Calculated properties

Crystal, Symmetry, Functional, Result
IrPd2Zn4, "I4/mmm, #139", r²SCAN, mean atoms-in-molecules (AIM) charge on Ir -0.94 e; mean atoms-in-molecules (AIM) charge on Pd -0.48 e; mean atoms-in-molecules (AIM) charge on Zn 0.47 e
Cu2Th3S7, "P63, #173", r²SCAN, mean atoms-in-molecules (AIM) charge on Cu 0.45 e; mean atoms-in-molecules (AIM) charge on Th 2.35 e; mean atoms-in-molecules (AIM) charge on S -1.14 e
YSc6Mg, P-6m2, r²SCAN, mean atoms-in-molecules (AIM) charge on Mg 0.36 e
Ta2CrMn, "Fm-3m, #225", r²SCAN, mean atoms-in-molecules (AIM) charge on Ta 0.52 e; mean atoms-in-molecules (AIM) charge on Cr -0.29 e; mean atoms-in-molecules (AIM) charge on Mn -0.75 e
BaPd3Al5, "Cmcm, #63", r²SCAN, mean atoms-in-molecules (AIM) charge on Ba 1.30 e; mean atoms-in-molecules (AIM) charge on Pd -2.74 e; mean atoms-in-molecules (AIM) charge on Al 1.38 e
YNi3Al2, "P6/mmm, #191", r²SCAN, mean atoms-in-molecules (AIM) charge on Y 1.69 e; mean atoms-in-molecules (AIM) charge on Ni -1.59 e; mean atoms-in-molecules (AIM) charge on Al 1.54 e
Ca2PtCu, "Amm2, #38", r²SCAN, mean atoms-in-molecules (AIM) charge on Ca 1.35 e; mean atoms-in-molecules (AIM) charge on Pt -1.80 e; mean atoms-in-molecules (AIM) charge on Cu -0.90 e
LiSrLa3MnO8, "Amm2, #38", r2SCAN+U, mean atoms-in-molecules (AIM) charge on Li 0.89 e; mean atoms-in-molecules (AIM) charge on Sr 1.59 e; mean atoms-in-molecules (AIM) charge on La 2.10 e; mean atoms-in-molecules (AIM) charge on Mn 1.94 e; mean atoms-in-molecules (AIM) charge on O -1.34 e
Mg2PdIn8, "P4/mmm, #123", r²SCAN, mean atoms-in-molecules (AIM) charge on Mg 1.45 e; mean atoms-in-molecules (AIM) charge on Pd -0.82 e; mean atoms-in-molecules (AIM) charge on In -0.26 e
Sr2Cu6P5, I4/mmm, r²SCAN, mean atoms-in-molecules (AIM) charge on Sr 1.38 e; mean atoms-in-molecules (AIM) charge on Cu 0.24 e; mean atoms-in-molecules (AIM) charge on P -0.84 e
Sr6MgZn2, "Immm, #71", r²SCAN, mean atoms-in-molecules (AIM) charge on Sr 0.98 e; mean atoms-in-molecules (AIM) charge on Mg -1.96 e; mean atoms-in-molecules (AIM) charge on Zn -1.95 e
Nb6PtGa, "I4/mmm, #139", r²SCAN, mean atoms-in-molecules (AIM) charge on Nb 0.40 e; mean atoms-in-molecules (AIM) charge on Pt -1.74 e; mean atoms-in-molecules (AIM) charge on Ga -0.65 e
ε1-Cu3Ge, Pmmn, r²SCAN, mean atoms-in-molecules (AIM) charge on Cu 0.04 e; mean atoms-in-molecules (AIM) charge on Ge -0.12 e
LaRhSb2, "P4/nmm, #129", r2SCAN+rVV10, mean atoms-in-molecules (AIM) charge on La 1.51 e; mean atoms-in-molecules (AIM) charge on Rh -0.66 e; mean atoms-in-molecules (AIM) charge on Sb -0.43 e
Y2Ga2Al, "Immm, #71", r²SCAN, mean atoms-in-molecules (AIM) charge on Y 1.53 e; mean atoms-in-molecules (AIM) charge on Ga -1.71 e; mean atoms-in-molecules (AIM) charge on Al 0.36 e
Hf3Pt4Si4, "Immm, #71", r²SCAN, mean atoms-in-molecules (AIM) charge on Hf 1.71 e; mean atoms-in-molecules (AIM) charge on Pt -1.55 e; mean atoms-in-molecules (AIM) charge on Si 0.27 e